{"formula": "trigonal CaLaNi2Si2", "sg": "P-3m1", "case": "(01-12)-oriented surface", "xc": "DFT (r2SCAN)", "remark": "on (01−12), with the saddle 0.02 eV below the gas", "DFT-r2SCAN reaction barrier for NH3 dissociation starting from the free molecule and clean surface [eV]": 0.00}
{"formula": "EuZn2Sb2", "sg": "P-3m1", "case": "(10-12) surface", "xc": "DFT (r2SCAN)", "remark": "on (10−12), N next to Zn, H to Sb and Zn", "DFT-r2SCAN reaction barrier for NH3 dissociation starting from the free molecule and clean surface [eV]": 0.61, "dissociation barrier of adsorbed NH3 (r2SCAN) [eV]": 1.53, "r2SCAN transition-state energy for NH3 dissociation [eV]": 0.607}
{"formula": "ScCoC2", "sg": "P4/nmm", "case": "(111) surface", "xc": "DFT (r2SCAN)", "remark": "on (111), with the saddle 0.17 eV below the gas", "DFT-r2SCAN reaction barrier for NH3 dissociation starting from the free molecule and clean surface [eV]": 0.00}
{"formula": "CaNbN2", "sg": "R-3m", "case": "(10-14) surface", "xc": "DFT (r2SCAN)", "remark": "on (10−14), with the saddle 0.16 eV below the gas", "DFT-r2SCAN reaction barrier for NH3 dissociation starting from the free molecule and clean surface [eV]": 0.00}
{"formula": "rhombohedral Li3Ca2", "sg": "R-3m", "case": "(0001)-oriented surface", "xc": "DFT (r2SCAN)", "remark": "on (0001), N next to Ca, H to Ca and Li", "DFT-r2SCAN reaction barrier for NH3 dissociation starting from the free molecule and clean surface [eV]": 0.12, "dissociation barrier of adsorbed NH3 (r2SCAN) [eV]": 0.94, "r2SCAN transition-state energy for NH3 dissociation [eV]": 0.115}
{"formula": "Tm2V3Ge4", "sg": "P21/c", "case": "(100) surface", "xc": "DFT (r2SCAN)", "remark": "on (100), with the saddle 0.35 eV below the gas", "DFT-r2SCAN reaction barrier for NH3 dissociation starting from the free molecule and clean surface [eV]": 0.00}